Relaxed structures from a DFT study of SiH3N(CH3)2 adsorbed on Si-terminated NbSi2(10-12) precovered with 9.1 Cl per nm²

They can include metastable forms and reference structures, such as a clean host or a free molecule. Learned potentials proposed many of the starting structures, and made any amorphous part.

A slab (Cl14Nb27Si60), relaxed in rev-vdW-DF2 with the first 45 atoms held:
101
Lattice="14.3393 0 0 -4.658 10.7008 0 0 0 22.5" pbc="T T F"
Si 10.837 1.617 6
Si 6.56 2.243 6.037
Si -0.275 5.184 6
Si 9.787 5.81 6.037
Si 2.952 8.751 6
Si -1.325 9.377 6.037
Si 13.782 0.504 6.487
Si 2.67 4.071 6.487
Si 5.897 7.638 6.487
Nb 8.364 0.541 6.881
Si 4.105 1.081 6.863
Nb 11.592 4.108 6.881
Si 7.332 4.648 6.863
Nb 0.479 7.674 6.881
Si 10.559 8.215 6.863
Nb 0.284 2.986 7.313
Nb 3.511 6.553 7.313
Nb 6.738 10.12 7.313
Nb 1.702 0.082 7.744
Nb 4.929 3.648 7.744
Nb 8.156 7.215 7.744
Si 9.119 3.031 7.763
Si -1.993 6.598 7.763
Si 1.234 10.165 7.763
Si 12.238 1.901 8.138
Si 1.126 5.468 8.138
Si 4.353 9.035 8.138
Si 6.803 2.023 8.588
Si 2.526 2.649 8.626
Si 10.03 5.59 8.588
Si 5.753 6.216 8.626
Si -1.082 9.157 8.588
Si 8.981 9.783 8.626
Si 9.748 0.911 9.076
Si -1.364 4.478 9.076
Si 1.863 8.045 9.076
Nb 4.331 0.947 9.47
Si 0.071 1.487 9.451
Nb 7.558 4.514 9.47
Si 3.298 5.054 9.451
Nb 10.785 8.081 9.47
Si 6.525 8.621 9.451
Nb 10.589 3.393 9.901
Nb -0.523 6.96 9.901
Nb 2.704 10.526 9.901
Nb 11.991 0.485 10.301
Si 5.098 3.455 10.297
Nb 0.894 4.058 10.341
Si 8.322 6.999 10.316
Nb 4.116 7.631 10.29
Si -2.796 10.519 10.345
Si 8.194 2.308 10.67
Si 11.415 5.88 10.745
Si 0.341 9.391 10.7
Si 1.742 6.641 11.141
Si 9.209 9.588 11.085
Si 2.627 2.343 11.185
Si 12.857 3.083 11.213
Si 5.989 6.053 11.213
Si 4.991 10.218 11.155
Si 5.773 1.283 11.676
Si -2.142 8.423 11.745
Si 8.943 4.896 11.764
Nb 6.78 8.532 12.012
Nb 0.27 1.296 12.066
Si 10.271 1.908 12.08
Nb 3.609 4.988 12.07
Si -0.787 5.422 12.064
Si 2.577 9.051 12.203
Nb 3.405 0.16 12.395
Nb 6.534 3.789 12.37
Nb 9.739 7.414 12.412
Nb 7.982 0.869 12.797
Si 4.218 2.627 12.946
Si 1.282 4.441 12.928
Nb 11.191 4.389 12.867
Si 4.375 7.53 12.867
Nb 0.157 7.976 12.9
Si 12.3 1.674 13.117
Si 7.458 6.303 13.238
Si -3.533 9.749 13.343
Si 8.816 3.22 13.645
Si 8.36 9.908 13.598
Si 1.049 10.307 13.615
Si 5.067 9.813 13.74
Si 2.256 6.626 13.812
Cl 0.722 2.779 14.212
Si -1.44 6.354 14.167
Cl 5.035 4.594 14.296
Cl 10.619 6.322 14.563
Cl 3.567 1.579 14.72
Cl 11.942 2.843 14.931
Cl 6.789 0.844 15.093
Cl 7.319 6.528 15.325
Cl 0.526 8.864 15.34
Cl -2.817 9.518 15.329
Cl 8.777 3.503 15.729
Cl 8.273 10.159 15.689
Cl 2.633 6.223 15.835
Cl 4.964 9.355 15.79
Cl -0.879 5.592 16.017

A slab (Cl14Nb27Si60), relaxed in rev-vdW-DF2 with the first 45 atoms held:
101
Lattice="14.3393 0 0 -4.658 10.7008 0 0 0 22.5" pbc="T T F"
Si 10.837 1.617 6
Si 6.56 2.243 6.037
Si -0.275 5.184 6
Si 9.787 5.81 6.037
Si 2.952 8.751 6
Si -1.325 9.377 6.037
Si 13.782 0.504 6.487
Si 2.67 4.071 6.487
Si 5.897 7.638 6.487
Nb 8.364 0.541 6.881
Si 4.105 1.081 6.863
Nb 11.592 4.108 6.881
Si 7.332 4.648 6.863
Nb 0.479 7.674 6.881
Si 10.559 8.215 6.863
Nb 0.284 2.986 7.313
Nb 3.511 6.553 7.313
Nb 6.738 10.12 7.313
Nb 1.702 0.082 7.744
Nb 4.929 3.648 7.744
Nb 8.156 7.215 7.744
Si 9.119 3.031 7.763
Si -1.993 6.598 7.763
Si 1.234 10.165 7.763
Si 12.238 1.901 8.138
Si 1.126 5.468 8.138
Si 4.353 9.035 8.138
Si 6.803 2.023 8.588
Si 2.526 2.649 8.626
Si 10.03 5.59 8.588
Si 5.753 6.216 8.626
Si -1.082 9.157 8.588
Si 8.981 9.783 8.626
Si 9.748 0.911 9.076
Si -1.364 4.478 9.076
Si 1.863 8.045 9.076
Nb 4.331 0.947 9.47
Si 0.071 1.487 9.451
Nb 7.558 4.514 9.47
Si 3.298 5.054 9.451
Nb 10.785 8.081 9.47
Si 6.525 8.621 9.451
Nb 10.589 3.393 9.901
Nb -0.523 6.96 9.901
Nb 2.704 10.526 9.901
Nb 12.005 0.491 10.277
Nb 0.888 4.079 10.304
Si 8.328 7.002 10.322
Nb 4.13 7.595 10.288
Si -2.778 10.592 10.344
Si 5.093 3.449 10.368
Si 8.224 2.281 10.679
Si 11.413 5.846 10.723
Si 0.313 9.422 10.697
Si 12.867 3.13 11.233
Si 5.99 5.97 11.226
Si 1.721 6.652 11.212
Si 9.196 9.552 11.198
Si 4.952 10.217 11.225
Si 2.611 2.455 11.317
Si 5.714 1.324 11.683
Si 9 4.936 11.71
Si -2.15 8.495 11.663
Nb 0.225 1.359 12.046
Nb 3.551 5.002 11.992
Si -0.783 5.455 12.019
Nb 6.766 8.52 11.974
Si 10.487 1.826 12.084
Si 2.473 9.029 12.114
Nb 3.403 0.188 12.436
Nb 9.833 7.371 12.424
Nb 6.599 3.723 12.56
Si 12.265 0.232 12.81
Nb 7.954 0.894 12.813
Nb 0.036 7.962 12.836
Si 4.436 7.989 12.838
Nb 11.241 4.402 13.004
Si 4.184 2.764 13.085
Si 7.538 6.393 13.116
Si -3.671 9.907 13.132
Si 1.26 5.015 13.189
Si 8.974 3.15 13.332
Si -2.235 6.849 13.621
Si 1.12 10.197 13.668
Si 12.593 2.288 13.884
Si 0.726 2.937 14.039
Cl 4.016 6.351 14.164
Si 6.18 9.336 14.247
Cl 3.51 1.468 14.746
Cl 6.73 2.199 14.714
Cl 9.68 8.774 14.726
Cl 6.83 5.334 14.822
Cl 1.063 6.586 14.801
Cl 4.608 10.683 14.908
Cl -1.486 8.444 15.002
Cl 9.739 3.846 15.17
Cl -1.926 5.322 15.227
Cl 1.375 9.953 15.755
Cl 12.306 1.622 15.89
Cl 0.96 3.005 16.111
Cl 6.648 8.644 16.136

A slab (Cl14Nb27Si60), relaxed in rev-vdW-DF2 with the first 45 atoms held:
101
Lattice="14.3393 0 0 -4.658 10.7008 0 0 0 22.5" pbc="T T F"
Si 10.837 1.617 6
Si 6.56 2.243 6.037
Si -0.275 5.184 6
Si 9.787 5.81 6.037
Si 2.952 8.751 6
Si -1.325 9.377 6.037
Si 13.782 0.504 6.487
Si 2.67 4.071 6.487
Si 5.897 7.638 6.487
Nb 8.364 0.541 6.881
Si 4.105 1.081 6.863
Nb 11.592 4.108 6.881
Si 7.332 4.648 6.863
Nb 0.479 7.674 6.881
Si 10.559 8.215 6.863
Nb 0.284 2.986 7.313
Nb 3.511 6.553 7.313
Nb 6.738 10.12 7.313
Nb 1.702 0.082 7.744
Nb 4.929 3.648 7.744
Nb 8.156 7.215 7.744
Si 9.119 3.031 7.763
Si -1.993 6.598 7.763
Si 1.234 10.165 7.763
Si 12.238 1.901 8.138
Si 1.126 5.468 8.138
Si 4.353 9.035 8.138
Si 6.803 2.023 8.588
Si 2.526 2.649 8.626
Si 10.03 5.59 8.588
Si 5.753 6.216 8.626
Si -1.082 9.157 8.588
Si 8.981 9.783 8.626
Si 9.748 0.911 9.076
Si -1.364 4.478 9.076
Si 1.863 8.045 9.076
Nb 4.331 0.947 9.47
Si 0.071 1.487 9.451
Nb 7.558 4.514 9.47
Si 3.298 5.054 9.451
Nb 10.785 8.081 9.47
Si 6.525 8.621 9.451
Nb 10.589 3.393 9.901
Nb -0.523 6.96 9.901
Nb 2.704 10.526 9.901
Nb 11.991 0.48 10.299
Si 5.093 3.437 10.312
Nb 0.896 4.05 10.343
Si 8.325 6.994 10.312
Nb 4.115 7.631 10.281
Si -2.784 10.536 10.349
Si 8.18 2.308 10.676
Si 11.414 5.885 10.748
Si 0.343 9.402 10.705
Si 1.728 6.665 11.149
Si 9.22 9.596 11.081
Si 4.998 10.211 11.147
Si 2.703 2.397 11.244
Si 12.859 3.08 11.203
Si 5.938 6.013 11.254
Si 5.709 1.351 11.749
Si 8.937 4.896 11.784
Si -2.138 8.44 11.765
Nb 3.546 4.963 11.95
Nb 6.786 8.518 12.003
Nb 0.294 1.306 12.058
Si 10.281 1.899 12.077
Si -0.787 5.411 12.064
Si 2.608 9.02 12.201
Nb 3.403 0.185 12.406
Nb 6.572 3.771 12.399
Nb 9.721 7.421 12.419
Nb 7.985 0.843 12.785
Si 1.267 4.447 12.937
Nb 11.199 4.388 12.86
Si 4.408 7.414 12.865
Nb 0.174 7.973 12.915
Si 12.32 1.669 13.105
Si 4.256 2.845 13.219
Si 7.42 6.289 13.247
Si -3.527 9.752 13.356
Si 8.859 3.176 13.649
Si 8.356 9.906 13.588
Si 1.052 10.291 13.581
Si 5.014 9.729 13.719
Si 2.287 6.544 13.819
Cl 0.738 2.78 14.214
Si -1.459 6.362 14.152
Cl 10.6 6.309 14.559
Cl 3.487 1.45 14.722
Cl 5.658 3.793 14.809
Cl 11.984 2.837 14.917
Cl 6.821 0.713 15.088
Cl 7.247 6.509 15.322
Cl -2.857 9.473 15.349
Cl 0.507 8.761 15.359
Cl 8.876 3.454 15.731
Cl 8.235 10.15 15.677
Cl 2.722 6.081 15.813
Cl 4.923 9.276 15.768
Cl -0.889 5.601 15.999

A slab (Cl14Nb27Si60), relaxed in rev-vdW-DF2 with the first 45 atoms held:
101
Lattice="14.3393 0 0 -4.658 10.7008 0 0 0 22.5" pbc="T T F"
Si 10.837 1.617 6
Si 6.56 2.243 6.037
Si -0.275 5.184 6
Si 9.787 5.81 6.037
Si 2.952 8.751 6
Si -1.325 9.377 6.037
Si 13.782 0.504 6.487
Si 2.67 4.071 6.487
Si 5.897 7.638 6.487
Nb 8.364 0.541 6.881
Si 4.105 1.081 6.863
Nb 11.592 4.108 6.881
Si 7.332 4.648 6.863
Nb 0.479 7.674 6.881
Si 10.559 8.215 6.863
Nb 0.284 2.986 7.313
Nb 3.511 6.553 7.313
Nb 6.738 10.12 7.313
Nb 1.702 0.082 7.744
Nb 4.929 3.648 7.744
Nb 8.156 7.215 7.744
Si 9.119 3.031 7.763
Si -1.993 6.598 7.763
Si 1.234 10.165 7.763
Si 12.238 1.901 8.138
Si 1.126 5.468 8.138
Si 4.353 9.035 8.138
Si 6.803 2.023 8.588
Si 2.526 2.649 8.626
Si 10.03 5.59 8.588
Si 5.753 6.216 8.626
Si -1.082 9.157 8.588
Si 8.981 9.783 8.626
Si 9.748 0.911 9.076
Si -1.364 4.478 9.076
Si 1.863 8.045 9.076
Nb 4.331 0.947 9.47
Si 0.071 1.487 9.451
Nb 7.558 4.514 9.47
Si 3.298 5.054 9.451
Nb 10.785 8.081 9.47
Si 6.525 8.621 9.451
Nb 10.589 3.393 9.901
Nb -0.523 6.96 9.901
Nb 2.704 10.526 9.901
Nb 12.005 0.472 10.324
Si 5.102 3.451 10.339
Nb 0.886 4.068 10.323
Si 8.318 6.985 10.318
Nb 4.114 7.639 10.305
Si -2.828 10.582 10.326
Si 8.198 2.285 10.727
Si 11.405 5.857 10.683
Si 0.294 9.429 10.677
Si 5.933 5.978 11.118
Si 1.776 6.673 11.147
Si 2.723 2.461 11.244
Si 12.842 3.078 11.226
Si 9.186 9.538 11.234
Si 4.973 10.226 11.189
Si 8.971 4.856 11.705
Si -2.154 8.476 11.739
Si 5.676 1.367 11.775
Nb 0.303 1.387 11.98
Nb 3.576 4.997 12.006
Nb 6.716 8.414 12.017
Si 2.448 9.011 12.021
Si -0.848 5.486 12.085
Si 10.359 1.877 12.192
Nb 3.331 0.219 12.374
Nb 9.808 7.313 12.435
Nb 6.606 3.766 12.476
Nb 11.206 4.43 12.847
Nb 0.135 7.921 12.818
Si 12.373 0.476 12.856
Nb 7.951 0.819 12.884
Si 1.224 4.679 12.913
Si 7.466 6.187 13.141
Si 4.462 9.019 13.209
Si 4.227 2.859 13.277
Si -3.655 9.878 13.263
Si 0.925 10.247 13.436
Si 4.923 6.71 13.59
Si 8.879 3.157 13.728
Si -2.302 6.778 13.668
Si 2.281 6.707 13.883
Si 12.439 2.49 13.978
Cl 0.586 2.922 14.215
Cl 7.516 9.51 14.222
Cl 3.281 1.442 14.693
Cl 8.796 6.669 14.819
Cl 5.701 3.548 14.915
Cl 4.663 10.438 14.879
Cl -0.999 7.778 15.117
Cl 6.392 0.464 15.164
Cl 11.601 5.187 15.323
Cl -3.755 9.861 15.378
Cl 5.412 6.788 15.66
Cl 8.944 3.2 15.828
Cl 2.171 6.084 15.904
Cl 12.375 1.893 15.979

A slab (C2Cl14H9NNb27Si61), relaxed in rev-vdW-DF2 with the first 45 atoms held:
114
Lattice="14.3393 0 0 -4.658 10.7008 0 0 0 30" pbc="T T F"
Si 10.837 1.617 6
Si 6.56 2.243 6.037
Si -0.275 5.184 6
Si 9.787 5.81 6.037
Si 2.952 8.751 6
Si -1.325 9.377 6.037
Si 13.782 0.504 6.487
Si 2.67 4.071 6.487
Si 5.897 7.638 6.487
Nb 8.364 0.541 6.881
Si 4.105 1.081 6.863
Nb 11.592 4.108 6.881
Si 7.332 4.648 6.863
Nb 0.479 7.674 6.881
Si 10.559 8.215 6.863
Nb 0.284 2.986 7.313
Nb 3.511 6.553 7.313
Nb 6.738 10.12 7.313
Nb 1.702 0.082 7.744
Nb 4.929 3.648 7.744
Nb 8.156 7.215 7.744
Si 9.119 3.031 7.763
Si -1.993 6.598 7.763
Si 1.234 10.165 7.763
Si 12.238 1.901 8.138
Si 1.126 5.468 8.138
Si 4.353 9.035 8.138
Si 6.803 2.023 8.588
Si 2.526 2.649 8.626
Si 10.03 5.59 8.588
Si 5.753 6.216 8.626
Si -1.082 9.157 8.588
Si 8.981 9.783 8.626
Si 9.748 0.911 9.076
Si -1.364 4.478 9.076
Si 1.863 8.045 9.076
Nb 4.331 0.947 9.47
Si 0.071 1.487 9.451
Nb 7.558 4.514 9.47
Si 3.298 5.054 9.451
Nb 10.785 8.081 9.47
Si 6.525 8.621 9.451
Nb 10.589 3.393 9.901
Nb -0.523 6.96 9.901
Nb 2.704 10.526 9.901
Nb 12.008 0.482 10.322
Si 5.095 3.472 10.347
Nb 0.886 4.047 10.269
Si 8.289 6.994 10.346
Si -2.829 10.538 10.313
Nb 4.119 7.65 10.381
Si 8.217 2.275 10.711
Si 11.441 5.852 10.694
Si 0.324 9.42 10.669
Si 12.868 3.005 11.117
Si 9.288 9.556 11.111
Si 4.954 10.227 11.147
Si 2.722 2.433 11.189
Si 5.987 6.055 11.199
Si 1.767 6.669 11.198
Si 5.765 1.346 11.7
Si -2.162 8.422 11.687
Si 8.866 4.894 11.887
Si 10.348 1.925 12.027
Nb 3.489 4.883 12.033
Nb 6.806 8.58 11.995
Nb 0.295 1.295 12.071
Si 2.435 9.004 12.083
Si -0.615 5.345 12.162
Nb 3.356 0.197 12.301
Nb 9.793 7.332 12.435
Nb 6.388 3.864 12.589
Si 1.149 3.722 12.841
Nb 11.252 4.316 12.78
Si 12.196 0.497 12.927
Nb 8.018 0.768 12.867
Nb 0.042 7.987 12.906
Si 4.124 2.511 13.297
Si 7.407 6.429 13.323
Si 4.532 8.73 13.308
Si -2.252 6.64 13.476
Si 0.895 10.343 13.485
Si 8.908 9.411 13.628
Si -1.111 2.904 13.75
Si 8.834 3.085 13.665
Si 1.548 5.932 13.697
Cl 1.651 0.399 14.047
Cl 4.805 5.352 14.03
Si 10.187 0.154 14.155
Cl 10.764 7.362 15.018
Cl 6.717 0.309 15.138
Cl 7.075 3.462 15.077
Cl 10.255 3.866 15.152
Cl 3.753 8.039 15.159
Cl -0.281 8.156 15.314
Cl 3.806 2.521 15.374
Cl 7.435 6.586 15.42
Cl 1.644 5.423 15.727
Cl 8.839 9.753 15.69
Cl -0.782 2.602 15.801
Cl 10.335 0.153 16.22
H -1.347 5.483 16.721
H -2.117 6.843 17.587
C -1.641 5.863 17.721
H 1.495 7.72 18.031
H 0.533 4.18 18.11
H 11.949 5.161 18.133
N -0.509 5.969 18.619
H -0.675 8.56 18.743
Si 0.319 7.465 18.924
C 0.092 4.699 18.983
H -0.67 4.025 19.417
H 0.884 4.847 19.731
H 0.829 7.412 20.326

A slab (C2Cl14H9NNb27Si61), relaxed in rev-vdW-DF2 with the first 45 atoms held:
114
Lattice="14.3393 0 0 -4.658 10.7008 0 0 0 30" pbc="T T F"
Si 10.837 1.617 6
Si 6.56 2.243 6.037
Si -0.275 5.184 6
Si 9.787 5.81 6.037
Si 2.952 8.751 6
Si -1.325 9.377 6.037
Si 13.782 0.504 6.487
Si 2.67 4.071 6.487
Si 5.897 7.638 6.487
Nb 8.364 0.541 6.881
Si 4.105 1.081 6.863
Nb 11.592 4.108 6.881
Si 7.332 4.648 6.863
Nb 0.479 7.674 6.881
Si 10.559 8.215 6.863
Nb 0.284 2.986 7.313
Nb 3.511 6.553 7.313
Nb 6.738 10.12 7.313
Nb 1.702 0.082 7.744
Nb 4.929 3.648 7.744
Nb 8.156 7.215 7.744
Si 9.119 3.031 7.763
Si -1.993 6.598 7.763
Si 1.234 10.165 7.763
Si 12.238 1.901 8.138
Si 1.126 5.468 8.138
Si 4.353 9.035 8.138
Si 6.803 2.023 8.588
Si 2.526 2.649 8.626
Si 10.03 5.59 8.588
Si 5.753 6.216 8.626
Si -1.082 9.157 8.588
Si 8.981 9.783 8.626
Si 9.748 0.911 9.076
Si -1.364 4.478 9.076
Si 1.863 8.045 9.076
Nb 4.331 0.947 9.47
Si 0.071 1.487 9.451
Nb 7.558 4.514 9.47
Si 3.298 5.054 9.451
Nb 10.785 8.081 9.47
Si 6.525 8.621 9.451
Nb 10.589 3.393 9.901
Nb -0.523 6.96 9.901
Nb 2.704 10.526 9.901
Nb 12.005 0.491 10.279
Nb 0.888 4.078 10.305
Si 8.328 7.002 10.321
Nb 4.13 7.596 10.287
Si -2.779 10.592 10.341
Si 5.092 3.449 10.369
Si 8.222 2.282 10.68
Si 11.413 5.846 10.723
Si 0.315 9.421 10.696
Si 12.867 3.13 11.233
Si 5.99 5.971 11.226
Si 1.721 6.652 11.213
Si 9.196 9.552 11.197
Si 4.952 10.219 11.224
Si 2.614 2.457 11.32
Si 5.71 1.328 11.685
Si 8.998 4.936 11.709
Si -2.149 8.493 11.662
Nb 0.226 1.36 12.047
Nb 3.552 5.003 11.993
Si -0.781 5.455 12.02
Nb 6.766 8.522 11.973
Si 10.487 1.827 12.084
Si 2.474 9.03 12.113
Nb 3.403 0.184 12.429
Nb 9.834 7.372 12.423
Nb 6.596 3.724 12.562
Si 12.264 0.234 12.813
Nb 7.951 0.895 12.814
Nb 0.036 7.962 12.838
Si 4.436 7.991 12.836
Nb 11.241 4.403 13.004
Si 4.178 2.767 13.102
Si 7.54 6.396 13.113
Si -3.672 9.906 13.13
Si 1.262 5.018 13.193
Si 8.974 3.151 13.33
Si -2.235 6.848 13.62
Si 1.12 10.197 13.668
Si 12.598 2.294 13.883
Si 0.734 2.938 14.039
Cl 4.019 6.358 14.16
Si 6.176 9.338 14.243
Cl 3.492 1.426 14.731
Cl 6.72 2.197 14.711
Cl 9.681 8.775 14.727
Cl 6.829 5.332 14.81
Cl 1.068 6.587 14.807
Cl 4.606 10.685 14.911
Cl -1.484 8.441 15.002
Cl 9.734 3.849 15.173
Cl -1.925 5.319 15.227
Cl 1.372 9.96 15.761
Cl 12.31 1.63 15.892
H 4.315 4.069 15.863
Cl 0.971 3.006 16.115
Cl 6.642 8.638 16.134
Si 4.391 4.023 17.369
H 7.757 3.192 17.464
H 7.396 5.755 17.675
H 3.872 2.685 17.779
H 6.397 2.145 17.948
H 3.544 5.145 17.87
N 5.971 4.21 18.03
C 6.9 3.1 18.16
C 6.553 5.501 18.348
H 5.8 6.297 18.261
H 7.308 3.054 19.187
H 6.943 5.509 19.383

A slab (C2Cl14H9NNb27Si61), relaxed in rev-vdW-DF2 with the first 45 atoms held:
114
Lattice="14.3393 0 0 -4.658 10.7008 0 0 0 30" pbc="T T F"
Si 10.837 1.617 6
Si 6.56 2.243 6.037
Si -0.275 5.184 6
Si 9.787 5.81 6.037
Si 2.952 8.751 6
Si -1.325 9.377 6.037
Si 13.782 0.504 6.487
Si 2.67 4.071 6.487
Si 5.897 7.638 6.487
Nb 8.364 0.541 6.881
Si 4.105 1.081 6.863
Nb 11.592 4.108 6.881
Si 7.332 4.648 6.863
Nb 0.479 7.674 6.881
Si 10.559 8.215 6.863
Nb 0.284 2.986 7.313
Nb 3.511 6.553 7.313
Nb 6.738 10.12 7.313
Nb 1.702 0.082 7.744
Nb 4.929 3.648 7.744
Nb 8.156 7.215 7.744
Si 9.119 3.031 7.763
Si -1.993 6.598 7.763
Si 1.234 10.165 7.763
Si 12.238 1.901 8.138
Si 1.126 5.468 8.138
Si 4.353 9.035 8.138
Si 6.803 2.023 8.588
Si 2.526 2.649 8.626
Si 10.03 5.59 8.588
Si 5.753 6.216 8.626
Si -1.082 9.157 8.588
Si 8.981 9.783 8.626
Si 9.748 0.911 9.076
Si -1.364 4.478 9.076
Si 1.863 8.045 9.076
Nb 4.331 0.947 9.47
Si 0.071 1.487 9.451
Nb 7.558 4.514 9.47
Si 3.298 5.054 9.451
Nb 10.785 8.081 9.47
Si 6.525 8.621 9.451
Nb 10.589 3.393 9.901
Nb -0.523 6.96 9.901
Nb 2.704 10.526 9.901
Nb 12.008 0.469 10.315
Si 5.085 3.46 10.342
Nb 0.887 4.021 10.272
Nb 4.138 7.639 10.301
Si 8.332 7.017 10.361
Si -2.793 10.595 10.363
Si 8.211 2.315 10.674
Si 11.403 5.878 10.675
Si 0.336 9.417 10.673
Si 12.846 3.079 11.202
Si 1.76 6.667 11.229
Si 9.186 9.534 11.22
Si 4.97 10.205 11.168
Si 2.75 2.417 11.267
Si 5.95 5.991 11.258
Si -2.157 8.478 11.637
Si 5.659 1.389 11.727
Si 8.912 4.874 11.701
Nb 0.308 1.385 11.95
Nb 6.727 8.494 12.009
Nb 3.514 4.959 12.103
Si -0.816 5.469 12.098
Si 2.604 8.945 12.111
Si 10.335 1.825 12.183
Nb 6.615 3.747 12.439
Nb 9.881 7.289 12.524
Nb 3.327 0.122 12.558
Nb 7.961 0.852 12.738
Si 12.393 0.551 12.836
Nb 11.146 4.464 12.838
Si 1.172 4.622 12.827
Nb 0.111 8.03 12.824
Si 4.414 7.339 12.892
Si 7.458 6.291 13.228
Si 4.297 2.906 13.323
Si -3.775 9.903 13.297
Si 1.102 10.318 13.327
Si -2.068 6.861 13.633
Si 8.937 3.121 13.709
Si 4.602 9.505 13.76
Si 12.376 2.567 13.976
Cl 0.461 2.797 14.101
Cl 7.415 9.623 14.233
H 9.79 7.303 14.473
H 11.447 4.28 14.626
Cl 3.284 1.615 14.718
Si 3.027 5.578 14.67
Cl -1.168 9.262 14.69
Cl 5.826 3.551 14.896
Si 10.372 5.788 14.856
Cl 1.446 7.237 14.906
Cl 6.633 0.409 15.087
H -0.92 4.948 15.295
Cl 7.299 6.355 15.332
Cl -4.117 10.338 15.386
N -2.356 6.524 15.53
Cl 8.934 2.843 15.814
Cl 4.764 9.572 15.855
Cl 12.309 2.009 15.995
Cl 2.097 4.339 16.145
H 9.689 5.492 16.138
C -1.361 5.561 16.087
Cl 4.31 6.439 16.067
H -3.4 8.238 16.266
H -0.554 6.127 16.569
C -2.672 7.497 16.608
H -1.846 4.903 16.826
H -1.763 8.008 16.95
H 11.239 6.928 17.45

A slab (C2Cl14H9NNb27Si61), relaxed in rev-vdW-DF2 with the first 45 atoms held:
114
Lattice="14.3393 0 0 -4.658 10.7008 0 0 0 30" pbc="T T F"
Si 10.837 1.617 6
Si 6.56 2.243 6.037
Si -0.275 5.184 6
Si 9.787 5.81 6.037
Si 2.952 8.751 6
Si -1.325 9.377 6.037
Si 13.782 0.504 6.487
Si 2.67 4.071 6.487
Si 5.897 7.638 6.487
Nb 8.364 0.541 6.881
Si 4.105 1.081 6.863
Nb 11.592 4.108 6.881
Si 7.332 4.648 6.863
Nb 0.479 7.674 6.881
Si 10.559 8.215 6.863
Nb 0.284 2.986 7.313
Nb 3.511 6.553 7.313
Nb 6.738 10.12 7.313
Nb 1.702 0.082 7.744
Nb 4.929 3.648 7.744
Nb 8.156 7.215 7.744
Si 9.119 3.031 7.763
Si -1.993 6.598 7.763
Si 1.234 10.165 7.763
Si 12.238 1.901 8.138
Si 1.126 5.468 8.138
Si 4.353 9.035 8.138
Si 6.803 2.023 8.588
Si 2.526 2.649 8.626
Si 10.03 5.59 8.588
Si 5.753 6.216 8.626
Si -1.082 9.157 8.588
Si 8.981 9.783 8.626
Si 9.748 0.911 9.076
Si -1.364 4.478 9.076
Si 1.863 8.045 9.076
Nb 4.331 0.947 9.47
Si 0.071 1.487 9.451
Nb 7.558 4.514 9.47
Si 3.298 5.054 9.451
Nb 10.785 8.081 9.47
Si 6.525 8.621 9.451
Nb 10.589 3.393 9.901
Nb -0.523 6.96 9.901
Nb 2.704 10.526 9.901
Nb 12.005 0.491 10.278
Nb 0.887 4.079 10.305
Si 8.328 7.001 10.321
Nb 4.13 7.596 10.287
Si -2.778 10.592 10.344
Si 5.093 3.449 10.368
Si 8.223 2.281 10.68
Si 11.414 5.847 10.724
Si 0.313 9.422 10.698
Si 12.866 3.13 11.233
Si 5.99 5.971 11.225
Si 1.721 6.653 11.213
Si 9.196 9.551 11.198
Si 4.952 10.219 11.224
Si 2.61 2.455 11.317
Si 5.713 1.325 11.685
Si 8.999 4.935 11.709
Si -2.15 8.495 11.664
Nb 0.224 1.358 12.047
Nb 3.55 5.003 11.991
Si -0.781 5.455 12.022
Nb 6.767 8.521 11.972
Si 10.486 1.828 12.085
Si 2.472 9.03 12.113
Nb 3.402 0.188 12.435
Nb 9.834 7.371 12.424
Nb 6.599 3.725 12.561
Si 12.263 0.23 12.81
Nb 7.953 0.894 12.815
Nb 0.036 7.963 12.838
Si 4.437 7.995 12.834
Nb 11.239 4.404 13.004
Si 4.182 2.766 13.086
Si 7.539 6.393 13.113
Si -3.672 9.907 13.132
Si 1.262 5.002 13.192
Si 8.973 3.152 13.335
Si -2.234 6.848 13.621
Si 1.12 10.197 13.67
Si 12.585 2.288 13.885
Si 0.714 2.928 14.045
Cl 4.016 6.357 14.154
Si 6.178 9.331 14.246
Cl 3.499 1.465 14.746
Cl 6.729 2.199 14.717
Cl 9.681 8.775 14.727
Cl 6.812 5.336 14.804
Cl 1.065 6.582 14.806
Cl 4.606 10.676 14.911
Cl -1.483 8.441 15.004
Cl 9.728 3.861 15.171
Cl -1.927 5.32 15.228
Cl 1.374 9.955 15.761
Cl 12.28 1.617 15.887
Cl 0.927 2.985 16.121
Cl 6.648 8.626 16.129
H 3.724 4.349 16.221
H 5.034 3.335 16.891
H 3.461 6.662 17.027
C 4.305 4.123 17.135
N 4.982 5.318 17.61
H 7.303 4.153 17.788
H 3.587 3.71 17.875
C 4.065 6.407 17.916
H 4.622 7.308 18.213
Si 6.466 5.168 18.493
H 7.13 6.504 18.501
H 3.359 6.151 18.732
H 6.304 4.727 19.92
